## triclinic Be₂GdHg₁₆LiSe₂₀ (P1, no. 1), (111) surface
r2SCAN+rVV10 results
surface formation energy: 0.4 J m-2

## Fe4Sb2O9 (P321), (0001) surface
r2SCAN+U results
surface formation energy: 0.0 J m-2